Computed values

We ran r2SCAN on VSiAs [P4/nmm, #129] and found that its ρ is 5.98 g/cc, its E_compound − E_competing phases is 16 meV/atom, its cohesive energy Ec is 4.53 eV per atom and its DOS at the Fermi level is 0.16 per eV per atom.
When InP3 [R-3m] is calculated with r2SCAN, the ρ is 4.23 g/cc, the cohesive energy Ec is 3.28 eV per atom and the DOS at the Fermi level is 0.11 per eV per atom.
We ran PBE on BaPd2Te2 [I4/mmm, #139] and found that its ρ is 7.57 g/cc, its E_compound − E_competing phases is 84 meV/atom, its cohesive energy Ec is 3.65 eV per atom and its DOS at the Fermi level is 0.56 per eV per atom.
When YGe2 [Cmcm, #63] is calculated with r2SCAN, the ρ is 6.02 g/cc and the DOS at the Fermi level is 0.399 per eV per atom.
We ran r2SCAN+rVV10 on CsSrI3 [Pnma, #62] and found that its ρ is 4.35 g/cc and its cohesive energy Ec is 3.33 eV per atom. When CsSrI3 (Cmcm) is measured, the density is 4.25 g/cm³ (single crystal, Eu-doped).
We ran r2SCAN on ZnPt(CN)4 [Cccm] and found that its ρ is 3.34 g/cc, its E_compound − E_competing phases is 242 meV/atom and its cohesive energy Ec is 5.57 eV per atom.
We ran r2SCAN on La2ZnGaI [P-6m2, #187] and found that its ρ is 6.31 g/cc, its E_compound − E_competing phases is -14 meV/atom, its cohesive energy Ec is 3.64 eV per atom and its DOS at the Fermi level is 0.81 per eV per atom.
We ran r2SCAN on Zn4TeCl6 [F-43m, #216] and found that its ρ is 2.78 g/cc, its E_compound − E_competing phases is 10 meV/atom and its cohesive energy Ec is 2.67 eV per atom.
When CsBF4 [I41/amd] is calculated with r2SCAN, the ρ is 3.57 g/cc, the E_compound − E_competing phases is -237 meV/atom and the cohesive energy Ec is 4.99 eV per atom. In the lab, CsBF4 (barite type, Pnma) shows a density of 3.305 g/cm³.
When NbWO2Br4 [Cm, #8] is calculated with r2SCAN+rVV10, the ρ is 5.91 g/cc, the E_compound − E_competing phases is 0 meV/atom, the cohesive energy Ec is 4.83 eV per atom and the DOS at the Fermi level is 0.19 per eV per atom.
When trigonal IrTe2 is calculated with r2SCAN+D4, the ρ is 10.14 g/cc and the DOS at the Fermi level is 0.57 per eV per atom. Experiment gives it a density of 10.3 g/cm³ (X-ray density).
When Na2SrZnSb2 [Pmc21, #26] is calculated with r2SCAN, the ρ is 4.38 g/cc, the E_compound − E_competing phases is -9 meV/atom and the cohesive energy Ec is 2.49 eV per atom.
When CsSn2Br5 [I4/mcm, #140] is calculated with r2SCAN+rVV10, the ρ is 4.73 g/cc, the E_compound − E_competing phases is -21 meV/atom and the cohesive energy Ec is 3.07 eV per atom.
When NaZnP [Pnma, #62] is calculated with optB86b-vdW, the ρ is 3.75 g/cc and the E_compound − E_competing phases is 12 meV/atom.
We ran r2SCAN on CdZnCl4 [I-4, #82] and found that its ρ is 3.14 g/cc, its E_compound − E_competing phases is 46 meV/atom and its cohesive energy Ec is 2.62 eV per atom.
When ilmenite-type TiSnO3 is calculated with r2SCAN+rVV10, the ρ is 4.69 g/cc, the E_compound − E_competing phases is 27 meV/atom and the cohesive energy Ec is 5.97 eV per atom.
We ran r2SCAN on Li3Al [Pm-3m, #221] and found that its ρ is 1.14 g/cc, its E_compound − E_competing phases is 97 meV/atom, its cohesive energy Ec is 2.11 eV per atom and its DOS at the Fermi level is 0.33 per eV per atom.
When Ba2GaAlH9F [R3, #146] is calculated with r2SCAN, the ρ is 3.70 g/cc and the cohesive energy Ec is 3.04 eV per atom.
We ran r2SCAN on Na6MgO4 [P63mc, #186] and found that its ρ is 2.62 g/cc, its E_compound − E_competing phases is 13 meV/atom and its cohesive energy Ec is 3.41 eV per atom.
We ran r2SCAN on KCa4Ta3S12 [I-42d, #122] and found that its ρ is 3.40 g/cc, its E_compound − E_competing phases is 56 meV/atom and its cohesive energy Ec is 5.05 eV per atom.
We ran r2SCAN on SrSmCoO4 [I4mm, #107] and found that its ρ is 7.05 g/cc and its E_compound − E_competing phases is -18 meV/atom.
We ran r2SCAN+rVV10 on Na2CdSn [P4/nmm, #129] and found that its ρ is 4.74 g/cc, its E_compound − E_competing phases is 70 meV/atom, its cohesive energy Ec is 1.96 eV per atom and its DOS at the Fermi level is 0.18 per eV per atom.
We ran r2SCAN on YRh3Zn2 [P6/mmm, #191] and found that its ρ is 8.84 g/cc, its E_compound − E_competing phases is 74 meV/atom, its cohesive energy Ec is 4.43 eV per atom and its DOS at the Fermi level is 0.58 per eV per atom.
We ran PBEsol on NaSrBr3 [P63mc, #186] and found that its ρ is 3.36 g/cc.